DFT results

Formula & Symmetry & Functional & Result \\
\hline
VZn & P4/nmm, no. 129 & DFT (r2SCAN) & shear modulus 67 GPa; Young's modulus 171 GPa \\
RbVCl$_{6}$ & F$\bar{4}$3m, no. 216 & DFT (r2SCAN) & formation energy -1.48 eV/atom \\
NaBiO$_{3}$ & R3c, no. 161 & DFT (r2SCAN) & net magnetic moment 0.00 μB/atom \\
Co$_{4}$NiPt & P$\bar{6}$, no. 174 & DFT-PBE & anisotropy field in PBE 2.6 T; magnetic hardness κ in PBE 0.98; bound on the energy product in PBE 349 kJ/m³; magnetisation μ0M in PBE 1.32 T \\